alpha-ThSi2-type LaSi2 (I41/amd) by DFT-r2SCAN => ρ 4.94 g/cm3, energy relative to competing phases -13 meV per atom, cohesive energy of the solid 5.13 eV per atom, density of states at the Fermi level 0.44 per eV per atom [measured: density 5.1 g/cm³]